{"compound": "WSi2", "space_group": "I4/mmm", "system": "C11b structure, under a constant hydrostatic pressure of 8 GPa, in shear on (110) along [1-11], other stresses relaxed, stress and strain counted from the hydrostatic state", "method": "RPBE", "true (Cauchy) shear stress when sheared by 1.4% [GPa]": 2.79, "true (Cauchy) shear stress when sheared by 3.5% [GPa]": 6.89, "true (Cauchy) shear stress when sheared by 7% [GPa]": 13.3, "true (Cauchy) shear stress when sheared by 10.5% [GPa]": 18.7, "true (Cauchy) shear stress when sheared by 14% [GPa]": 23.2, "true (Cauchy) shear stress when sheared by 17.5% [GPa]": 26.6}
{"compound": "amorphous In-Ga-Zn oxide (In:Ga:Zn = 1:3:2)", "system": "Ga atom (bonded to 4 O; 3.16 Å from the defect) at an O vacancy (charge +2; the missing O was bonded to 2 Ga and 1 Zn; nearest metals Ga at 2.3 Å, Zn at 2.7 Å, Ga at 3.2 Å, Ga at 3.4 Å and Zn at 3.5 Å)", "method": "r2SCAN", "remark": "not checked against measurements; a learned potential made the glass; without the cell's charged background, about 0.2 eV higher per unit of positive charge; with the core hole its sign may differ", "initial-state ΔBE(Ga 1s) vs. the Ga mean in the defect-free film [eV]": 0.26, "initial-state gallium 1s core-electron binding energy minus that of the same atom without the defect [eV]": 0.65}
{"compound": "amorphous SiO₂ with 4.1 OH/nm²", "system": "reaction O-[C3H9Si]* + Hf(NEtMe)4 → O-Hf(NEtMe)3* + [C3H9Si]NEtMe (Hf(NEtMe)4 = tetrakis(ethylmethylamido)hafnium) at a full inhibitor layer of (dimethylamino)trimethylsilane (bound by SiMe3(NMe2) + H* → SiC3H9* + C2H7N; 2.8 per nm²), less one molecule per cell,, 1.45 nm² supercell", "method": "r2SCAN+rVV10", "remark": "one patch of a glass that a learned potential made; the slab has a lower form", "reacting Si-N distance at the transition state [Å]": 2.12, "reacting Hf-O distance at the transition state [Å]": 2.76, "reacting Si-O distance at the transition state [Å]": 1.91, "reacting Hf-N distance at the transition state [Å]": 2.15}
{"compound": "4H-carborundum", "system": "Cu replacing Si (Cu_Si), most stable geometry for each charge state", "method": "HSE06", "remark": "not checked against measurements", "lowest of the three principal elastic dipole components, charge -2, Fermi level pinned to the VBM (positive = lattice dilation) [eV]": 0.1, "middle principal elastic dipole moment at charge -2, Fermi level at VBM (sign convention: positive expands the crystal) [eV]": 6.3, "largest principal value of the elastic dipole tensor in charge state -2 with the Fermi level at the VBM (positive for lattice expansion) [eV]": 14.6}
{"compound": "LuGa₃", "space_group": "Pm3̄m", "method": "RPBE + Boltzmann transport with electron-phonon scattering", "remark": "the same calculation in r2SCAN missed its lab check on Hall coefficients for a constant mean free path", "ordinary Hall coefficient R_0 in the weak-field limit at 295 K (negative for electron-like carriers) [×10⁻¹⁰ m³/C]": -2.05, "295 K carrier Hall mobility (phonon scattering only) [cm²/Vs]": 14}
{"compound": "thermal ALD of Ru on Ru(0001) from Ru(cymene)(tmm), then O2, then NH3", "system": "doses: 10 Pa for 2 s then 100 Pa for 10 s then 100 Pa for 10 s, with 5 s purges, cymene: p-cymene, tmm: trimethylenemethane", "method": "a mean-field microkinetic model on rev-vdW-DF2 (worse than guessing on published processes)", "remark": "this model missed its lab check; the model has no sink for the precursor's carbon, so any that stays limits growth; rests on which adsorbates are assumed to crowd each other; the precursor may go on decomposing, so the real window may end far lower; the film may be impure", "lower limit of the ALD temperature window (scanned from 50 to 400 °C) [°C]": 300}
{"compound": "Al₂SiO₅ with an amorphous structure", "system": "reaction Si-O + H2O → Si-OH + H-O of one molecule with one Si-O bond, attack on Si with 4 O ligands, at one bond of length 1.61 Å selected for a low TS, leaving O attached to 1 Si and 1 Al at 122° relative to the bond", "method": "rev-vdW-DF2 on r2SCAN+rVV10 geometries", "remark": "barely checked against measurements; a learned potential made the glass; other bonds change too; probably about 0.2 eV too low, to judge by coupled cluster on molecules; the search is unsure in glasses with a metal; the attacked bond doesn't fully break", "ΔE‡ (relative to the separated gas molecule and glass) [eV]": -0.13}
{"compound": "c-elemental silicon", "system": "Zn-Fe pair (Zn_Si–Feᵢ), charge -1, spin 3/2, about C3v symmetry, nucleus: Zn with 4 Si at 2.29 to 2.42 Å and 1 Fe at 2.46 Å, part of the defect, 2.46 Å from the atom with the most spin", "method": "DD-PBE0 on HSE06 geometries", "quadrupole coupling constant of ⁶⁷Zn [MHz]": -23.4, "net unpaired spin inside the atomic Voronoi polyhedron [electrons]": 0.060}
{"compound": "amorphous oxide with a metal composition of In:Ga:Zn = 5:1:6", "system": "Ga atom (bonded to 4 O; 2.83 Å from the defect) at interstitial H (charge -1; as H on metal; nearest metals Zn at 1.7 Å, Zn at 1.7 Å, Ga at 2.8 Å, Zn at 3.0 Å and In at 3.1 Å)", "method": "LAK on r2SCAN geometries", "remark": "such values missed their lab check; a learned potential made the glass; usually not the lowest form at this charge", "⁷¹Ga quadrupolar coupling constant C_Q [MHz]": 16.0}
{"compound": "the aqueous cleavage of the Al-O bond of Al(OH)2(H2O)-OSi(OH)3 (a cluster model of a silicate of Al) by HF2⁻", "system": "3 further explicit waters, etchant at 1 mol/L, a path on which the metal first binds the new group", "method": "LC-ωPBE-D3(BJ)/SMD//B3LYP-D4", "remark": "this method missed its lab check; the metal has fewer neighbors than in many solids, so may react far more easily than its film; the metal may hold too few waters; ωB97M-V's barriers on metals are below measured ones; forms with a further bridge, which can be much lower, were left out", "Gibbs energy of activation at 25 °C taken as the largest increase from the reactants or any preceding minimum [kJ mol⁻¹]": 54.6, "common logarithm of the transition-state theory (TST) rate per bond per second in 1 molar etchant at 25 °C": 3.2}
{"compound": "amorphous SiO₂ network averaging 1/6 OH group per Si atom (model stoichiometry Si₃₆O₇₅H₆)", "system": "reaction Si-OH + H2 → Si-H + H2O of one molecule with one Si-OH bond, one representative site: d(Si–O) = 1.62 Å, ∠Si–O–H = 116°, attacked Si neighbors 4 O, leaving O neighbors 1 H + 1 Si", "method": "r2SCAN+rVV10", "remark": "not checked against measurements; the glass is a bond-switching model", "E(pre-reaction complex) − E(empty glass) − E(free molecule) [eV]": 0.12}
{"compound": "O_i in a-InGaZnO₄", "system": "at a site where it rests at charge 0 as a peroxide ion, with O bonded to Ga at 2.00 Å, Zn at 2.28 Å, and O bonded to Ga at 1.93 Å, Zn at 2.14 Å, In at 2.43 Å", "method": "DD-PBE0", "remark": "a learned potential made the glass; not checked against measurements, and a related check on crystals missed; one site in one model; includes a lasting rearrangement of the glass", "trap depth E_c − E_t (2-/0) [eV]": 1.23, "trap level E_t − E_v (2-/0) [eV]": 2.07}
{"compound": "cubic diamond (carbon)", "system": "O on a lattice site (O_C), charge -1, spin 1/2, about Cs symmetry, nucleus: O with 2 C at 1.39 Å, part of the defect, 2.03 Å from the atom with the most spin", "method": "HSE06", "isotropic ¹⁷O HFCC [MHz]": -35.0, "axial component of the ¹⁷O hyperfine tensor, (A∥ − A_iso)/2 [MHz]": -14.5, "¹⁷O quadrupole coupling constant [MHz]": -12.6, "η": 0.64, "net unpaired spin inside the atomic Voronoi polyhedron [electrons]": 0.097, "site-projected net spin of s character (PAW sphere) [electrons]": 0.005}
{"compound": "bare Ru(0001) versus amorphous SiO2 with 4.1 OH per nm²", "system": "initial uptake of bis(cyclopentadienyl)ruthenium after the inhibitor 3-hexyne (100 Pa; a full layer wherever it stays), precursor at 10 Pa", "method": "transition-state theory on rev-vdW-DF2//r2SCAN+rVV10 (no better than guessing on published processes)", "remark": "this method missed its lab check on sticking probabilities; first steps on ideal surfaces, not a film's selectivity; one patch of a glass that a learned potential made; the slab has a lower form; this approach missed its lab check on selectivity; uptake on Ru(0001) is rough", "base-10 logarithm of the uptake rate on Ru(0001) relative to SiO₂ at 150 °C": -14.7, "base-10 logarithm of the uptake rate on Ru(0001) relative to SiO₂ at 250 °C": -12.8, "base-10 logarithm of the uptake rate on Ru(0001) relative to SiO₂ at 350 °C": -11.5}
{"compound": "wurtzite GaN", "space_group": "P63mc", "system": "vacancy of N, net spin 1 μB at charge +2 and 0 μB at charge +1", "method": "DD-r2SCAN", "remark": "one charge is never the lowest (negative U); such values missed their lab check", "vertical emission energy for radiative capture of an electron by the defect in charge state +2 [eV]": 2.07, "vertical absorption energy for exciting a valence band electron to the defect at charge +2 [eV]": 1.62}
{"compound": "fluorine incorporated interstitially at the boundary between (011) twins in the C54 phase of TiSi₂", "system": "0.88 solute atoms nm⁻², cell setting with a shortest and c longest", "method": "PBEsol", "remark": "not checked against measurements", "segregation energy from the same sort of site in bulk TiSi₂ (negative if bound) at the most stable site [eV]": -1.21}
{"compound": "decomposition of adsorbed MoF₃ to adsorbed MoF₂ and adsorbed F on the silicon-terminated (101̄1) face of hexagonal MoSi₂", "method": "harmonic transition-state theory on rev-vdW-DF2", "remark": "this method missed its lab check on barriers; the saddle has no imaginary mode on a rigid slab; the barrier may be too low, as DFT didn't follow the whole path; the barrier may be far too high, as the path may not begin at the reactant's lowest pose; the path may not begin at the reactant's pose", "log10(k_rev/s⁻¹) at 300 °C, per site at unit coverages": 2.6}
{"compound": "gaseous PhCHO", "system": "name: benzaldehyde", "method": "ωB97M-V without VV10//ωB97X-D3(BJ)", "dipole moment [D]": 3.31, "mean static electronic polarisability [Å³]": 12.8}
{"compound": "the reaction SiHF* → SiH* + F* on Si-terminated NiSi2(111)", "method": "r2SCAN+rVV10//rev-vdW-DF2", "remark": "not checked against measurements", "reaction energy for separately adsorbed reactants and products [eV]": -0.34}
{"compound": "single Ta adatom at a close-packed step of W(110)", "method": "transition-state theory on r2SCAN+rVV10", "remark": "this method missed its lab check on barriers; the slab's magnetism may be an artefact", "intralayer hop rate per path on the terrace, 25 °C [s⁻¹]": 0.19, "intralayer hop rate per path on the terrace, 100 °C [s⁻¹]": 73, "intralayer hop rate per path on the terrace, 250 °C [s⁻¹]": 65000, "intralayer hop rate per path on the terrace, 400 °C [s⁻¹]": 2.8e+06}
{"compound": "an isolated pair of neutral Be and Nb atoms", "system": "lowest electronic state found, relative to the separate atoms", "method": "scalar-relativistic CCSD(T)", "remark": "not checked against measurements", "energy relative to the separated atoms at R = 0.35 Å [eV]": 1009.1, "energy relative to the separated atoms at R = 0.4 Å [eV]": 715.3, "energy relative to the separated atoms at R = 0.45 Å [eV]": 517.7, "energy relative to the separated atoms at R = 0.5 Å [eV]": 383.1, "energy relative to the separated atoms at R = 0.6 Å [eV]": 222.8, "energy relative to the separated atoms at R = 0.7 Å [eV]": 136.8}
{"compound": "amorphous In-Zn oxide (In:Zn = 2:1)", "system": "O atom (neighbours In at 2.05 Å (which has 4 O), In at 2.07 Å (4 O), In at 2.14 Å (6 O); 2.45 Å from the defect) at an O vacancy holding one H (charge +1; as H on metal; the missing O was bonded to 2 In and 2 Zn; nearest metals In at 2.1 Å, Zn at 2.2 Å, Zn at 2.6 Å, In at 2.6 Å and Zn at 3.3 Å)", "method": "r2SCAN", "remark": "such values missed their lab check; a learned potential made the glass", "C_Q(¹⁷O) [MHz]": 4.56, "quadrupole asymmetry parameter η": 0.27}
{"compound": "interstitial O at the Si-terminated NiSi₂(111) ∥ Ta-terminated WC-prototype TaN(0001) coincidence interface", "system": "A = 0.88 nm² per solute, coincidence lattice of 7:12 surface meshes, azimuthal rotation 10.9°, TaN strained by -1% and -1%", "method": "r2SCAN", "remark": "not checked against measurements; an idealized interface, with no sites tried inside the TaN; the host has moments that may be an artifact; the conductor would break within itself first", "surface segregation energy of an interstitial solute from bulk NiSi₂ onto the TaN fracture surface (< 0 when bound) [eV]": -4.64}
{"compound": "amorphous In-Zn oxide (In:Zn = 1:5)", "system": "Zn atom (bonded to 4 O; 3.71 Å from the defect) at an O vacancy (charge 0; the missing O was bonded to 4 Zn; nearest metals Zn at 1.4 Å, Zn at 1.7 Å, Zn at 2.1 Å, Zn at 2.5 Å and Zn at 3.6 Å)", "method": "r2SCAN", "remark": "such values missed their lab check; a learned potential made the glass", "⁶⁷Zn quadrupole coupling constant (C_Q) [MHz]": 18.0, "quadrupole asymmetry parameter η": 0.68}